DFT results

- K3MnPu2S6 (No. 12): r2SCAN+rVV10 magnetic polarization J 0.54 T, spin polarisation at the Fermi level 100 %
- NaSrCrO4 (No. 11): r2SCAN+U magnetic polarization J 0.11 T
- V6MoRu5 (No. 65): DFT (r2SCAN) magnetic polarization J 0.21 T, spin polarisation at the Fermi level 65 %
- FrMo(SO4)2 (No. 147): r2SCAN+U magnetic polarization J 0.18 T